DFT results

Task: estimate the PET-OMat-S (machine-learned potential) result for CoNiAl₂ (Pmma).
Answer: wavenumber of the lowest-lying optical phonon at the Brillouin zone centre (negative if imaginary) 82.56 cm-1